Within r²SCAN, Fe7 Ni2 (space group P-3m1) is found to have a largest atomic magnetic moment of 3.02 μ_B, a saturation magnetization of 2.38 T, a magnitude of the spin polarisation P at the Fermi energy of 52 % and an energy of the lowest non-ferromagnetic order relative to the ferromagnetic state of 119 meV per magnetic atom.

Within r²SCAN, PrU2O6 (space group P-3m1) (remark: 4f moments left out; the magnetic order is undecided) is found to have a largest atomic magnetic moment of 1.27 μ_B, a saturation magnetization of 0.28 T and a magnitude of the spin polarisation P at the Fermi energy of 100 %.

Au1 La4 Te3 (space group Pm-3m) was studied in r²SCAN (remark: the magnetic order is undecided), where its largest atomic magnetic moment equals 0.14 μ_B, its saturation magnetization equals 0.06 T, its magnitude of the spin polarisation P at the Fermi energy equals 42 % and its energy of the lowest non-ferromagnetic order relative to the ferromagnetic state equals 3 meV per magnetic atom.

Within r²SCAN, Al1 Co2 Sc2 (space group Immm) is found to have a largest atomic magnetic moment of 0.83 μ_B, a saturation magnetization of 0.00 T, a magnitude of the spin polarisation P at the Fermi energy of 0.00 % and an energy of the lowest non-ferromagnetic order relative to the ferromagnetic state of -7 meV per magnetic atom.

Within r²SCAN+U+rVV10, Ca2 Cu1 O8 P2 (space group C2/m) is found to have a largest atomic magnetic moment of 0.72 μ_B, a saturation magnetization of 0.00 T and an energy of the lowest non-ferromagnetic order relative to the ferromagnetic state of -12 meV per magnetic atom.

Within r²SCAN+U, Ta2VO6 (space group P42/mnm) is found to have a largest atomic magnetic moment of 2.15 μ_B, a saturation magnetization of 0.00 T and an energy of the lowest non-ferromagnetic order relative to the ferromagnetic state of -10 meV per magnetic atom.

Cu5 Fe1 Sc6 (space group Immm) was studied in r²SCAN, where its largest atomic magnetic moment equals 1.62 μ_B, its saturation magnetization equals 0.00 T, its magnitude of the spin polarisation P at the Fermi energy equals 0.00 % and its energy of the lowest non-ferromagnetic order relative to the ferromagnetic state equals -4 meV per magnetic atom.

Within r²SCAN, Y2Se (space group R-3m) is found to have a largest atomic magnetic moment of 0.13 μ_B, a saturation magnetization of 0.00 T, a magnitude of the spin polarisation P at the Fermi energy of 0.00 % and an energy of the lowest non-ferromagnetic order relative to the ferromagnetic state of -16 meV per magnetic atom.